{"compound": "4H-SiC", "space_group": "P63mc", "system": "I on C's site, 4H polytype, hexagonal (h) C site, charge +3, no free-carrier scattering, averaged over directions", "method": "r2SCAN + T-matrix and Boltzmann transport", "remark": "this method missed its lab check on dopants that give free carriers; the defect's scattering is probably a little low; rough, as it's largely extrapolated to long waves", "lattice thermal conductivity at 300 K for a defect concentration of 1 × 10²¹ cm⁻³ [W/mK]": 44.6}
{"compound": "Ru", "space_group": "P6₃/mmc", "system": "slip by 1/3[1̄21̄0] on the (101̄1) plane", "method": "LDA on r2SCAN geometries", "remark": "not checked against measurements", "unstable stacking fault energy γ_usf with relaxation only normal to the slip plane [mJ/m²]": 1847}
{"compound": "aluminum-doped HfO₂ in the polar Pca2_1 phase, Al on 6.25% of cation sites with compensating V_O on 1.56% of O sites", "system": "(001) film with ε_xx = ε_yy = +1% in the film plane, one Hf₃₀Al₂O₆₃ SQS supercell, homogeneous reversal via space group Pbcm, O atoms traversing the cation planes", "method": "HSE06 on r2SCAN+rVV10 geometries", "calculated VBM–CBM gap (at the transition state) [eV]": 5.1}
{"compound": "near-interface trivalent germanium (two Ge back bonds, one O back bond), GeO₂ on Ge(001)", "system": "0.9 Å into the Ge from interface 1, total charge +1, reaction: Ge-H + H on an anion → bare Ge + H2", "method": "HISS", "remark": "one path at one site in one model; the reactants have a lower arrangement; not checked against measurements", "activation barrier in the forward direction [eV]": 1.02, "reaction energy ΔE_r (E_FS − E_IS) [eV]": 0.85}
{"compound": "clean Cu(111) single-crystal surface", "system": "ordered monolayer of the carboxylic acid C5H10O2 (R-COOH → RCOO* + ½ H2, R = butyl), coverage 5.21 molecules nm⁻², 2 per surface cell", "method": "BEEF-vdW on rev-vdW-DF2 geometries", "remark": "this kind of calculation missed its lab check; such changes were mostly too negative", "work function difference (coated minus uncoated) [eV]": -0.87}
{"compound": "clean (110) facet of Mo", "system": "reaction SiPh(OMe)3 → C9H13O3Si* + H* (by C-H scission; SiPh(OMe)3 = trimethoxy(phenyl)silane), 1.12 nm² surface unit cell", "method": "optB88-vdW//r2SCAN+rVV10", "remark": "r2SCAN+rVV10 missed its lab check on barriers; crowded by its periodic images", "activation energy from the adsorbed state [eV]": 0.89, "E_TS − E(separated reactants) [eV]": -2.92}
{"compound": "m-HfO₂(1̄11) chlorinated to 9.2 Cl per nm²", "system": "reaction Hf(C2H5)3* + Cl* + C2H6(g) → Hf(C2H5)4* + HCl(g) at a top Hf atom (originally bonded to 4 O and 3 Cl), surface unit cell of 1.31 nm²", "method": "ωB97M-V//r2SCAN+rVV10", "remark": "not checked against measurements; includes the strain of a crowded layer; may include a rearrangement of the surface", "reaction energy of the ligand uptake step [eV]": 2.64}
{"compound": "amorphous In-Ga-Zn-O (In:Ga:Zn = 10:1:1)", "system": "O atom (bonded to 4 In at 2.11 to 2.44 Å), quenched structure 3, no defects", "method": "HSE06 on r2SCAN geometries", "remark": "such values missed their lab check; a learned potential made the glass", "¹⁷O NMR quadrupolar coupling parameter C_Q [MHz]": 2.35}